a mean-field microkinetic model on rev-vdW-DF2 (worse than guessing on published processes) predicts that the Co(Me-amd)2 + Si2H6 thermal ALD process for Co on Co(0001) (doses: 10 Pa for 2 s then 100 Pa for 10 s, with 5 s purges, Me-amd: N,N'-dimethylacetamidinate) (remark: this model missed its lab check; the model has no sink for the precursor's carbon, so any that stays limits growth; saturation is unsure, as dense layers rebuild the surface; no growth of Co, with solid C favoured; that may be false, as this functional puts deposition too far uphill) has a net growth per cycle of cobalt at a deposition temperature of 300 °C of 0.00 atoms/nm² and a net growth per cycle of cobalt at a deposition temperature of 400 °C of 0.00 atoms/nm².